{"compound": "YSc5In2N8", "space_group": "R3m", "system": "+1.5% [11-20] uniaxial strain", "method": "GGA-PBE", "volume [Å³ per atom]": 12}
{"compound": "SnGe2Se3", "space_group": "Cm", "system": "biaxially strained by +1.6% in the (001) plane", "method": "SevenNet-0 (machine-learned potential)", "volume [Å³ per atom]": 26}